{"formula": "Pt2Ti2GeSi", "sg": "R3m", "case": "(0001) in-plane biaxial strain of -3%", "xc": "DFT (r2SCAN)", "static dielectric constant κ": 21.5}
{"formula": "HgNa2SiSSe3", "sg": "Cm", "xc": "DFT (PBEsol)", "remark": "doubtful", "static dielectric constant κ": 12.3}